Computed values

RhZn (Pm-3m), (110) surface
functional: DFT-r2SCAN
surface energy: 1.89 J/m²

Ru3NdB2 (P6/mmm, hexagonal), (10-10)-oriented surface
functional: DFT-r2SCAN
surface energy: 2.24 J/m²

CdGeI3 (P-31m, trigonal), (10-12)-oriented surface
functional: r2SCAN+D4
remark: perhaps lowered by a distortion
surface energy: 0.11 J/m²

PdPt3S4 (P42/m), (121) surface
functional: r2SCAN+rVV10
surface energy: 1.27 J/m²

PtLi2Cl6 (P-31m, trigonal), (0001)-oriented surface
functional: r2SCAN+rVV10
surface energy: 0.09 J/m²

half-Heusler PtMgSb (F-43m, cubic), (331)-oriented surface
functional: r2SCAN+rVV10
surface energy: 1.18 J/m²

CsCl-type MoTa, (210)-oriented surface
functional: r2SCAN+rVV10
surface energy: 3.60 J/m²

CePa3 (Pm-3m), (110) surface
functional: DFT-PBE
surface energy: 1.55 J/m²

SnTh2 (P6_3/mmc, hexagonal), (11-20)-oriented surface
functional: DFT-PBE
surface energy: 1.01 J/m²

Ba2GeSi (Pmmn, orthorhombic), (001)-oriented surface
functional: DFT-PBE
surface energy: 0.24 J/m²

BiOBr2 (I4/mmm, tetragonal), (001)-oriented surface
functional: r2SCAN+rVV10
surface energy: 0.10 J/m²

Ru2La (P6_3/mmc, hexagonal), (0001)-oriented surface, another cut
functional: DFT-PBE
surface energy: 1.33 J/m²

Ni2CaAs2 (I4/mmm, tetragonal), (001)-oriented surface, no spin
functional: r2SCAN+rVV10
surface energy: 1.08 J/m²

MgNaCl3 (R-3, rhombohedral), (0001)-oriented surface
functional: r2SCAN+rVV10
surface energy: 0.29 J/m²

InZrPt2 (Fm-3m, cubic), (110)-oriented surface
functional: DFT-r2SCAN
surface energy: 1.28 J/m²

Al2PtLi (Fm-3m, cubic), (110)-oriented surface
functional: DFT-PBE
surface energy: 1.16 J/m²

AlLiSiO4 (Imma, orthorhombic), (001)-oriented surface
functional: DFT-r2SCAN
surface energy: 1.43 J/m²

AuPtBa2 (Amm2, orthorhombic), (001)-oriented surface
functional: DFT-PBE
surface energy: 0.31 J/m²

NiCaSi (Pnma, orthorhombic), (101)-oriented surface, no spin
functional: DFT-r2SCAN
surface energy: 0.66 J/m²

AuHf2 (I4/mmm, tetragonal), (103)-oriented surface
functional: r2SCAN+rVV10
surface energy: 2.05 J/m²

fcc Pb, (331)-oriented surface
functional: DFT-PBE
surface energy: 0.31 J/m²
lab value: Pb (fcc, Fm-3m): mean surface energy = 0.56 J/m²

RhRe (Pmma, orthorhombic), (011)-oriented surface
functional: DFT-r2SCAN
surface energy: 3.18 J/m²

Ru3BaC (Pm-3m, cubic), (100)-oriented surface
functional: DFT-r2SCAN
surface energy: 0.25 J/m²

Sn2Pt5Pd (I4mm, tetragonal), (102)-oriented surface
functional: DFT-r2SCAN
surface energy: 1.48 J/m²